Calculated properties

At the r2SCAN level, LaPt2Ge3 [I4/mmm] shows a volume of 19.8 A^3/atom.

According to r2SCAN+rVV10, tetragonal Rb<sub>2</sub>PaI<sub>5</sub>Cl [I4mm] has a volume of 43.4 A^3/atom.